DFT results

With r2SCAN+rVV10, we obtain for W<sub>5</sub>O<sub>12</sub> (Aem2) (partner: Pd(001)) an interfacial adhesion work W<sub>adh</sub> with Pd(001) at the r²SCAN+rVV10 level of 1.01 J/m². Calculations on WO3 (Pnma) (partner: Pd(001)) with r2SCAN+rVV10 yield an interfacial adhesion work W<sub>adh</sub> with Pd(001) at the r²SCAN+rVV10 level of 1.02 J/m².